DFT results

Ca2Cl2S2O8 (space group No. 12) | r²SCAN shifted to the HSE06 gap | absorption threshold for vertical transitions at α = 1 μm⁻¹: 4.23 eV | theoretical absorption threshold measured from the band-gap energy: 0.34 eV | absorption threshold for vertical transitions at α = 10 μm⁻¹: 8.99 eV | direct absorption coefficient at 589 nm: 0.00 per μm | ideal solar cell efficiency for a 0.5 μm thick absorber with direct absorption only: 0.0 %
Sr3CoPtO6 (space group C2/c) | r²SCAN+U shifted to the HSE06 gap | absorption threshold for vertical transitions at α = 1 μm⁻¹: 4.34 eV | theoretical absorption threshold measured from the band-gap energy: 0.28 eV | absorption threshold for vertical transitions at α = 10 μm⁻¹: 4.82 eV | direct absorption coefficient at 589 nm: 0.00 per μm | ideal solar cell efficiency for a 0.5 μm thick absorber with direct absorption only: 0.0 %
C16H13NO4S (space group No. 2) | r²SCAN+rVV10 shifted to the HSE06 gap | absorption threshold for vertical transitions at α = 1 μm⁻¹: 3.56 eV | theoretical absorption threshold measured from the band-gap energy: 0.12 eV | absorption threshold for vertical transitions at α = 10 μm⁻¹: 3.56 eV | direct absorption coefficient at 589 nm: 0.00 per μm | ideal solar cell efficiency for a 0.5 μm thick absorber with direct absorption only: 1.0 %
In2(TeO3)3 (space group Pnma) | r²SCAN shifted to the HSE06 gap | absorption threshold for vertical transitions at α = 1 μm⁻¹: 4.38 eV | theoretical absorption threshold measured from the band-gap energy: 0.05 eV | absorption threshold for vertical transitions at α = 10 μm⁻¹: 4.71 eV | direct absorption coefficient at 589 nm: 0.00 per μm | ideal solar cell efficiency for a 0.5 μm thick absorber with direct absorption only: 0.0 %
Rb2AsF8 (space group No. 12) | r²SCAN shifted to the HSE06 gap | absorption threshold for vertical transitions at α = 1 μm⁻¹: 4.60 eV | theoretical absorption threshold measured from the band-gap energy: 0.21 eV | absorption threshold for vertical transitions at α = 10 μm⁻¹: 5.26 eV | direct absorption coefficient at 589 nm: 0.00 per μm | ideal solar cell efficiency for a 0.5 μm thick absorber with direct absorption only: 0.0 %
RbGa3Br8 (space group C2/m) | r²SCAN+rVV10 shifted to the HSE06 gap | absorption threshold for vertical transitions at α = 1 μm⁻¹: 4.10 eV | theoretical absorption threshold measured from the band-gap energy: 0.03 eV | absorption threshold for vertical transitions at α = 10 μm⁻¹: 4.24 eV | direct absorption coefficient at 589 nm: 0.00 per μm | ideal solar cell efficiency for a 0.5 μm thick absorber with direct absorption only: 0.0 %
Ti2CaBaO6 (space group No. 38) | r²SCAN shifted to the HSE06 gap | absorption threshold for vertical transitions at α = 1 μm⁻¹: 4.41 eV | theoretical absorption threshold measured from the band-gap energy: 0.75 eV | absorption threshold for vertical transitions at α = 10 μm⁻¹: 4.45 eV | direct absorption coefficient at 589 nm: 0.00 per μm | ideal solar cell efficiency for a 0.5 μm thick absorber with direct absorption only: 0.0 %
Ac2CeNa3Se6 (space group No. 12) | r²SCAN+rVV10 shifted to the HSE06 gap | absorption threshold for vertical transitions at α = 1 μm⁻¹: 4.75 eV | theoretical absorption threshold measured from the band-gap energy: 1.74 eV | absorption threshold for vertical transitions at α = 10 μm⁻¹: 5.20 eV | direct absorption coefficient at 589 nm: 0.00 per μm | ideal solar cell efficiency for a 0.5 μm thick absorber with direct absorption only: 0.6 %